Computed values

Q: What does r2SCAN+rVV10 with HSE06 band edges give for phosphorene on MoTeSe (remark: this method failed a lab check: barrier for holes)?
A: The valence band offset Ev(MoTeSe) − Ev(phosphorene) is -0.403 eV.

Q: What does r2SCAN+rVV10 with HSE06 band edges give for B2O3(01-11) covered by BaMg2As2(10-11)?
A: The valence band offset Ev(BaMg2As2) − Ev(B2O3) is 4.55 eV and the conduction band offset Ec(BaMg2As2) − Ec(B2O3) is -2.39 eV.